Computed values

r²SCAN+rVV10 predicts that acetic acid adsorbed on hydroxylated monoclinic ZrO2(001), with 7.5 bridging OH per nm² (coverage 0.93 per nm², intact) (remark: at best metastable, as a reacted form is lower in r2SCAN+rVV10) has a shortest bond from adsorbate O to surface Zr of 2.32 Å, a shortest hydrogen bond (O-H···O, from the adsorbate's H to the acceptor) of 1.53 Å, a largest change in O-H bond length on adsorption of 0.062 Å, a largest change in C-O bond length on adsorption of -0.059 Å and a largest change in C-C bond length on adsorption of -0.006 Å.